DFT results

amorphous multicomponent oxide with In, Ga and Zn cations in a mole ratio of 1:3:2, O atom (neighbours Ga at 1.79 Å (which has 4 O), Zn at 1.93 Å (5 O), In at 2.02 Å (4 O); 2.49 Å from the defect) at an O vacancy with one H 2.4 Å away (charge 0; as H on metal; the missing O was bonded to 2 In, 1 Ga and 1 Zn; the metals nearest to the vacant site are In at 2.0 Å, In at 2.1 Å, Ga at 2.2 Å, Zn at 2.5 Å and Zn at 3.6 Å)
functional: HSE06 on r²SCAN geometries
remark: not checked against measurements; a learned potential made the glass; this form is never the stable one in HSE06
¹⁷O Fermi contact term: -30.6 MHz
smallest-magnitude principal value of the ¹⁷O hyperfine tensor: -20.3 MHz
¹⁷O HFC tensor principal value of intermediate magnitude: -20.4 MHz
¹⁷O hyperfine tensor eigenvalue of greatest magnitude: -50.9 MHz

amorphous gallium-zinc oxide (1:1 Ga:Zn), O atom (neighbours Ga at 1.82 Å (which has 3 O), Zn at 1.90 Å (4 O), Ga at 1.96 Å (5 O); 3.02 Å from the defect) at an O vacancy holding one H (charge 0; as H on metal; the missing O was bonded to 1 Ga and 3 Zn; nearest metals Zn at 1.8 Å, Zn at 1.9 Å, Ga at 1.9 Å, Ga at 2.9 Å and Zn at 3.0 Å)
functional: HSE06 on r²SCAN geometries
remark: not checked against measurements; a learned potential made the glass; it may ionize in a larger cell; this form is never the stable one in HSE06
¹⁷O Fermi contact term: -69.4 MHz
smallest-magnitude principal value of the ¹⁷O hyperfine tensor: -59.7 MHz
¹⁷O HFC tensor principal value of intermediate magnitude: -60.2 MHz
¹⁷O hyperfine tensor eigenvalue of greatest magnitude: -88.4 MHz